DFT results

When the (1 0 0) surface plane of Cs2 S4 Sn2 Sr1 [No. 12] (7.9 Å thin film) is calculated with r2SCAN, the CBM depth below vacuum is 2.81 eV. When the (1 0 0) surface plane of ordered Sn0.25Ge0.75 [No. 5] (H-terminated 16.7 Å slab) is calculated with r2SCAN, the CBM depth below vacuum is 3.84 eV. When a freestanding sheet of Cl1 Li1 O2 [No. 138] (3L) is calculated with MVS, the CBM depth below vacuum is 1.65 eV. When a freestanding sheet of Hf2 Pt1 Se4 Te2 [No. 8] (layer count 1) is calculated with TASK (remark: doubtful), the CBM depth below vacuum is 4.36 eV. When the (110) surface of LaOH [F-43m] (7.9 Å film) is calculated with HSE12s, the CBM depth below vacuum is 0.86 eV. We ran HSE06 on the (1 0 0) surface plane of Ba1 Nb2 O6 [No. 55] (12.1 Å thin film) and found that its CBM depth below vacuum is 3.06 eV. We ran BEEF-vdW on the (0 0 1) surface plane of K2 Se4 Tl1 V1 [No. 121] (19.1 Å thin film) and found that its CBM depth below vacuum is 4.64 eV. When a freestanding sheet of Ge1 Se1 is calculated with LDA (remark: doubtful), the CBM depth below vacuum is 3.72 eV.